1. Ca2Pd2Ga (space group C2/c): DFT (PBEsol) density of states within about 0.2 eV of the Fermi level 0.353 states/eV per atom
2. La4Se5Sr (space group I4/mmm, No. 139), (110)-oriented surface, 12.1 Å thick film: r2SCAN+rVV10+SOC density of states within about 0.2 eV of the Fermi level 0.548 states/eV per atom
3. Au4Mg3Y2 (space group P-3m1, No. 164): MS0 density of states within about 0.2 eV of the Fermi level 0.527 states/eV per atom
4. Ag2CaGaS4 (space group I-42m, No. 121): DFT (PBEsol) density of states within about 0.2 eV of the Fermi level 0.285 states/eV per atom, shear modulus (Hill average) 19.82 GPa, Young's modulus (Hill average) 53.73 GPa, elastic constant C11 123.2 GPa, elastic constant C12 68.14 GPa, elastic constant C13 31.15 GPa
5. GaPdRhZn (space group P4mm, No. 99), (110)-oriented surface, 12.9 Å thick film: r2SCAN+rVV10 density of states within about 0.2 eV of the Fermi level 0.279 states/eV per atom
6. Y2Pd2Au (space group P4/mbm), (100) surface, 7.4 Å film: rMS-RPBEl (remark: doubtful) density of states within about 0.2 eV of the Fermi level 0.485 states/eV per atom
7. Al2Cu3Hf2Ni (space group P3m1, No. 156), (11-20)-oriented surface, 4.1 Å thick film: r2SCAN+rVV10 density of states within about 0.2 eV of the Fermi level 0.690 states/eV per atom
8. Sc5Co4Ga (space group P4/mmm): rev-vdW-DF2 density of states within about 0.2 eV of the Fermi level 0.531 states/eV per atom, largest spin moment on one atom 0.369 μB
9. Cu4Pt (space group I4/m, No. 87), (001)-oriented surface, 5.5 Å thick film: DFT (PBEsol) density of states within about 0.2 eV of the Fermi level 0.369 states/eV per atom
10. WPtAu (space group P4/nmm), (101) surface, 8.1 Å film: vdW-DF3-opt2 density of states within about 0.2 eV of the Fermi level 0.637 states/eV per atom
11. Ru2SiW (space group P4/mmm, No. 123): r2SCAN+SOC density of states within about 0.2 eV of the Fermi level 0.511 states/eV per atom, mean Fermi velocity 5.633 10⁵ m/s
12. AlIrLa, (010) film, about 8 Å thick, orientation given in the ordered crystal's axes, with antimony in place of the outermost aluminum: DFT (PBEsol) density of states within about 0.2 eV of the Fermi level 0.564 states/eV per atom
13. Ga3Nb4V (space group I4/mcm, No. 140), (100)-oriented surface, 10.1 Å thick film: r2SCAN meta-GGA density of states within about 0.2 eV of the Fermi level 0.879 states/eV per atom
14. AgZn4 (space group Immm, No. 71), (001)-oriented surface, 13.6 Å thick film: DFT (PBEsol) density of states within about 0.2 eV of the Fermi level 0.311 states/eV per atom
15. MgSe3Y2 (space group I4/mmm, No. 139), (110)-oriented surface, 11.2 Å thick film: mBEEF density of states within about 0.2 eV of the Fermi level 0.367 states/eV per atom
16. Rh4InSe8 (space group F-43m), (001) surface, 5.3 Å film: HSE06 hybrid DFT density of states within about 0.2 eV of the Fermi level 0.517 states/eV per atom
17. Al3Cu2Ru (space group P4/mmm, No. 123), (110)-oriented surface, 12.8 Å thick film: HSE12s density of states within about 0.2 eV of the Fermi level 0.252 states/eV per atom
18. Zr5TiC6 (space group C2/m), (100) surface, 6.9 Å film: vdW-DF-C09 density of states within about 0.2 eV of the Fermi level 0.181 states/eV per atom
19. Mo3Sb2V3 (space group R32, No. 155), (10-10)-oriented surface, 10.1 Å thick film: r2SCAN meta-GGA density of states within about 0.2 eV of the Fermi level 0.783 states/eV per atom
20. Pd5Pt2 (space group C2/m, No. 12), (001)-oriented surface, 6.1 Å thick film: WC density of states within about 0.2 eV of the Fermi level 1.860 states/eV per atom
21. AlSe2Y3 (space group Immm, No. 71): r2SCAN meta-GGA density of states within about 0.2 eV of the Fermi level 0.205 states/eV per atom
22. CuIn4Pd (space group I422, No. 97), (100)-oriented surface, 6.6 Å thick film: r2SCAN+SOC (remark: doubtful) density of states within about 0.2 eV of the Fermi level 0.426 states/eV per atom
23. Co2NiSi2Ti (space group Pmn21, No. 31), (100)-oriented surface, 5.4 Å thick film: HISS density of states within about 0.2 eV of the Fermi level 0.371 states/eV per atom
24. BaPtZn3 (space group I4mm), (100) surface, 4.4 Å film: DFT-LDA (remark: doubtful: the cells may differ in a second way, such as a distortion that only some of them made, so their differences needn't come from the stated change) density of states within about 0.2 eV of the Fermi level 0.508 states/eV per atom